Calculated properties

We ran DD-PBE0 on HSE06 geometries on the complex formed by a missing O atom and a W atom occupying a Hf lattice site in monoclinic hafnia in P2_1/c (charge -2, spin 1, on the O site with 3 Hf at a mean 2.08 Å, about C1 symmetry, nucleus: Hf with 6 O at 2.06 to 2.38 Å and 1 W at 2.75 Å, 2.75 Å from the atom with the most spin) (remark: hardly checked against measurements for such a metal; the ground state is unsure; the isotropic part lacks core polarization) and found that its isotropic hyperfine coupling constant of ¹⁷⁷Hf is -22.5 MHz and its ¹⁷⁷Hf anisotropic hyperfine parameter b (A∥ = a + 2b) is -0.82 MHz.
We ran HISS on a Cr atom occupying a Si lattice site in sinoite (disilicon dinitride oxide) (net spin 3 μB at charge -1 and 4 μB at charge -2) (remark: such barriers missed their lab check, and real ones can be far lower) and found that its ΔEb for electron capture, q = -1 (classical, from potential energy curves along the configuration coordinate) is 0.25 eV and its Marcus barrier for conduction-band electron capture by the -1 charge state is 0.20 eV.
We ran r²SCAN+rVV10 on Sr+Hf co-substituted rocksalt AlN (cation-site fractions: 8.33% Sr, 8.33% Hf) (stress-free, one quasi-random Al40Sr4Hf4N48 cell) (remark: this method missed its lab check) and found that its energy difference from the wurtzite phase, E − E_wurtzite is 380.2 meV per formula unit.
We ran r²SCAN+rVV10 on polar orthorhombic (Pca21) ZrO2 with Gd on 12.5% of the cation sites and compensating vacancies on 3.12% of the O sites ((001) film at +2% biaxial strain, one quasi-random Zr28Gd4O62 cell, uniform polarization reversal through the tetragonal structure) (remark: not checked against measurements; a more distorted form of the stress-free polar phase is lower; the tetragonal structure is distorted; the reversed state isn't stable) and found that its ΔE‡ to reach the t phase is 9.0 meV per formula unit.
We ran r²SCAN+rVV10 on ZrCl4(ads) on clean Au(111) (coverage 0.86 per nm², intact) (remark: the real surface's reconstruction is left out) and found that its surface preparation energy (distortion to the adsorption geometry) is 0.04 eV, its adsorbate preparation energy is 1.61 eV, its interaction energy (E_int) of the distorted fragments, adsorbate and surface is -2.43 eV, its nonlocal dispersion contribution to the adsorption energy is -0.66 eV, its zero-point energy change upon adsorption (ΔZPE) is 0.00 eV and its highest harmonic wavenumber of the adsorbate is 395 cm-1.
When adsorbed CH3CHOH on the iridium (111) surface already bearing 1.9 methylcyclopentadienyl groups per square nanometer (1.61 nm² cell) is calculated with rev-vdW-DF2 (remark: this method missed its lab check on clean surfaces), the formation energy w.r.t. CH4(g) + H2O(g) + H2(g) is 1.30 eV.
When Zn on Si's site next to interstitial Ni in diamond cubic Si in Fd-3m (charge -1, spin 1/2, about Cs symmetry, nucleus: Si with 4 Si at 2.33 to 2.36 Å, 4.52 Å from the atom with the most spin, mean of 2 alike) is calculated with HSE06, the atomic spin population (Voronoi partitioning) is 0.023 electrons, the s-projected spin magnetization within the atom's PAW sphere is 0.003 electrons and the spin-up minus spin-down p occupation in the atom's PAW sphere is 0.011 electrons.
We ran harmonic transition-state theory on RPBE//rev-vdW-DF2 on the reaction NiO(tmeda)* → NiO* + tmeda* on Ni(111) (tmeda: tetramethylethylenediamine) (remark: the saddle has no imaginary mode on a rigid slab; DFT didn't follow the whole path) and found that its log10(kf/s⁻¹) at 200 °C is -4.5, its log10(kf/s⁻¹) at 300 °C is -1.4, its log10(kf/s⁻¹) at 400 °C is 0.8 and its common logarithm of the rate constant of the back reaction in s⁻¹ per site, at 300 °C and unit coverages is 12.8.
When Si3N4/GaN(1-100) interface with a nearby nitrogen vacancy (4.4 Å into the GaN from interface 2, at a site bonded to 4 Ga) is calculated with HSE06 (remark: one site in one model; this method missed its lab check), the trap energy ET − Ev in GaN band-edge reference, vertical transition +1 → 0 is 3.66 eV, the reorganisation energy released in charge state 0 after vertical charge transition from +1 is 0.66 eV, the trap energy ET − Ev in GaN band-edge reference, vertical transition 0 → +1 is 2.23 eV, the reorganisation energy released in charge state +1 after vertical charge transition from 0 is 0.77 eV and the ΔQ (+1/0) is 3.0 amu^½ Å.
When C diffusion along the Σ5 twist grain boundary on the (001) plane of fcc Cu is calculated with RPBE (remark: the same calculation in r2SCAN missed its lab check; may depend on the cell's width), the Em(C_i) along [-130] is 0.60 eV.
We ran r²SCAN+rVV10 on one CH4 molecule in hydrogenated amorphous silicon carbonitride (SiCN:H) with 21% H (modelled as Si46N32C26H28) (at one cell's bottleneck, in a ring of 9 Si, 4 C and 5 N atoms, centred 1.18 Å from the nearest atom of the undisturbed glass, closest contact H to H 1.65 Å) (remark: the glass is a bond-switching model; for the intact gas, which may also react with the glass) and found that its length of the diffusive jump over the energy barrier is 6.5 Å, its maximum net displacement of a glass atom in the jump over the barrier is 0.5 Å, its ETS − E(shallower site) for that single hop at coarser settings is 1.94 eV and its single-hop migration barrier from the deeper site (coarser settings) is 2.72 eV.
We ran r²SCAN on an O atom (bonded to 3 In; 3.43 Å from the defect) at an O vacancy holding one H (charge -1; as H on metal; the missing O was bonded to 2 In and 2 Zn; nearest metals Zn at 1.8 Å, In at 1.8 Å, Zn at 2.3 Å, In at 2.3 Å and Zn at 3.3 Å) in amorphous ternary oxide containing indium and zinc in a mole ratio of 2 to 1 (remark: such values missed their lab check; a learned potential made the glass; the structure isn't a minimum in HSE06; it may ionize in a larger cell; metals trap two of the electrons, and in HSE06 such forms are almost never as stable as charge +1) and found that its ¹⁷O quadrupolar coupling constant C_Q is 3.98 MHz and its EFG asymmetry parameter η is 0.48.
When the gas-phase protolysis GeCl(OCH3)3 + CH3OH → Ge(OCH3)4 + HCl is calculated with transition-state theory with Eckart tunneling on r²SCAN-D4//ωB97X-D3(BJ) (remark: the same calculation in ωB97M-V missed its lab check on rates), the log10(k∞/cm³ molecule⁻¹ s⁻¹) at 100 °C is -21.1, the log10(k∞/cm³ molecule⁻¹ s⁻¹) at 200 °C is -19.8, the log10(k∞/cm³ molecule⁻¹ s⁻¹) at 300 °C is -18.9 and the log10(k∞/cm³ molecule⁻¹ s⁻¹) at 400 °C is -18.2.
When a Tc atom occupying a Ti lattice site in rutile (titanium dioxide) (charge -2, spin 3/2, about Cs symmetry, nucleus: Ti with 6 O at 2.00 to 2.03 Å, 3.58 Å from the atom with the most spin) is calculated with DD-PBE0 on HSE06 geometries (remark: not checked against measurements; this charge is never the stable one), the e²qQ/h of ⁴⁷Ti is 25.7 MHz.
We ran PBEsol on the band of the skeletal bend at CH bonded to two C and Rh (mixed with the skeletal bend at Rh bonded to two C and 9 Rh; bend of CH bonded to two C and Rh; the highest in wavenumber of 3 such; one mode per cell) at the reacting site after the step RuCp2 → Ru(C5H5)* + C5H5* on Rh(111) with no preadsorbed species (1.0 nm² cell) (remark: such values missed their lab check in r2SCAN+rVV10; the product may have lower forms) and found that its harmonic vibrational frequency is 739 cm-1.
We ran HSE06 on r²SCAN geometries on an O atom (bonded to 4 Zn at 1.96 to 2.08 Å) (the lower in coupling of 2 such) in amorphous ternary oxide containing indium and zinc in a mole ratio of 1 to 5 (defect-free, quenched sample 5) (remark: such values missed their lab check; a learned potential made the glass) and found that its ¹⁷O quadrupolar coupling constant C_Q is -3.55 MHz.
When a Ga atom (neighbours O at 1.80, 1.82, 1.84 and 1.94 Å; nearest metal In at 3.01 Å; 2.23 Å from the defect) at an O vacancy (charge +2; the missing O was bonded to 3 In and 1 Ga; nearest metals Ga at 2.2 Å, In at 2.3 Å, In at 2.8 Å and Ga at 3.9 Å) in In-Ga-Zn oxide (amorphous, 10:1:1 metal atomic ratio) is calculated with r²SCAN (remark: such values missed their lab check; a learned potential made the glass; includes a lasting rearrangement of the glass), the ⁷¹Ga quadrupole coupling constant (C_Q) is 25.9 MHz and the EFG asymmetry parameter η is 0.54.
When RuO(OH)* → RuO2* + H* on Al/Ru-terminated RuAl(110) is calculated with rev-vdW-DF2 (remark: this method missed its lab check), the activation energy (Ea) relative to the adsorbed reactant state is 0.90 eV.
We ran HSE06 on the arsenic vacancy near the interface between Al2O3 and Ga-terminated GaAs(001) (7.6 Å into the GaAs from interface 1, the upper cation-terminated (001) face of GaAs against Al2O3, at a site bonded to 4 Ga) (remark: one site in one model; one charge is only metastable; this method missed its lab check) and found that its Et − Ev (+3/+1), GaAs is -0.15 eV, its CTL (+3/+1) depth below the GaAs CBM is 1.40 eV, its +3/+1 CTL referenced to the VBM of amorphous Al2O3 is 2.58 eV, its thermodynamic transition level (+3/+1), energy below the conduction band minimum of amorphous Al2O3 is 2.86 eV, its Et − Ev (+2/+1), GaAs is -0.33 eV and its CTL (+2/+1) depth below the GaAs CBM is 1.58 eV.
We ran r²SCAN+rVV10 on the reaction Si-O + NH3 → Si-NH2 + H-O of one molecule with one Si-O bond in amorphous TiSi2O6 (at one 1.63 Å bond picked as typical, with the attacked Si bonded to 4 O, and the leaving O to 2 Si at an angle of 126° to the bond) (remark: a learned potential made the glass) and found that its theoretical E_LUMO − E_HOMO at Γ for the starting cell without the molecule is 3.67 eV, its theoretical supercell band gap at Γ with the unreacted molecule nearby is 3.71 eV, its theoretical Eg(Γ) at the transition state is 3.60 eV and its theoretical band gap Eg of the simulation cell (Γ point, product) is 3.71 eV.
When the etch step (*Ge)(*Si)GeCl2 + HCl(g) → (*Ge)GeCl3 + *SiH (HCl breaking the Ge-Si back bond; once the site has reacted with 1 HCl) on Cl/Si0.5Ge0.5(100)-(2×1) at a coverage of one Cl on each dimer atom (at the Ge that starts bonded to Cl at 2.17, Cl at 2.18, Si at 2.41 and Ge at 2.45 Å, whose 2.41 Å bond breaks, 1.22 nm² cell) is calculated with HSE06-D3(BJ)//r²SCAN+rVV10 (remark: not checked against measurements; includes the strain of a crowded layer; one random arrangement of the alloy), the reactant adsorption energy (negative if bound) is -0.20 eV and the E(product) − E(separated reactants) is -0.27 eV.
When an F atom (bonded to B) of intact adsorbed BF3 on bare cubic TaN(100), distorted (coverage 0.65 per nm²) is calculated with PBEsol ΔSCF on r²SCAN+rVV10 geometries (remark: not checked against measurements; the thin slab distorts; the surface is metastable, as it has a lower form; the slab is probably too thin, so it may be 0.4 eV off), the F 1s binding energy shift relative to F bonded to B in gas-phase BF3 (work function of the adsorbate-free surface added) is -4.24 eV.
We ran LAK on r²SCAN geometries on an O atom (bonded to 3 Ga; 3.37 Å from the defect) at an O vacancy (charge 0; the missing O was bonded to 3 Ga; nearest metals Ga at 1.5 Å, Ga at 2.0 Å, Ga at 2.1 Å, In at 3.5 Å and Ga at 3.7 Å) in amorphous ternary oxide containing indium and gallium in a mole ratio of 1 to 5 (remark: such values missed their lab check; a learned potential made the glass) and found that its ¹⁷O quadrupolar coupling constant C_Q is 5.89 MHz.
When an O atom (bonded to 1 Si at 1.61 Å and 2 Hf at 2.15 to 2.32 Å; 3.3 Å from the defect's centre; 0.4 Å into the amorphous HfO2 from the SiO2/HfO2 interface nearest the channel's lower face) at Si on Hf's site (charge 0; 1.9 Å into the amorphous HfO2 from the SiO2/HfO2 interface nearest the channel's lower face) in a stack of HfO2/SiO2 on a (001)-oriented silicon substrate is calculated with HSE06 ΔSCF (remark: atoms' shifts narrowly missed their lab check; one small model of the interface; includes a wider rearrangement of the stack), the ΔEB(O 1s) relative to the same atom in the defect-free system is -0.81 eV.